DFT results

[r2SCAN] Mg3Cu8Sn [R3m, #160]: mean Bader atomic volume of magnesium = 6.1 Å3, mean Bader atomic volume of copper = 16.1 Å3, mean Bader atomic volume of tin = 22.6 Å3
[r2SCAN] Sr2AmSbO6 [P2_1/c, #14]: mean Bader atomic volume of strontium = 16.8 Å3, mean Bader atomic volume of americium = 17.2 Å3, mean Bader atomic volume of antimony = 9.0 Å3, mean Bader atomic volume of oxygen = 14.5 Å3